Computed values

Formula & System & Method & Remark & NQCC C_Q for ¹⁷O [MHz] \\
\hline
amorphous InGaZnO4 of low density (5.53 g/cm³) & O atom (bonded to 3 Ga; 3.48 Å from the defect) at interstitial H (charge -1; as a hydroxyl; nearest metals In at 2.6 Å, Ga at 2.6 Å, Ga at 3.1 Å, In at 3.3 Å and Ga at 3.4 Å) & LAK on r2SCAN geometries & such values missed their lab check; a learned potential made the glass; metals trap two of the electrons, and in HSE06 such forms are almost never as stable as charge +1 & 4.25 \\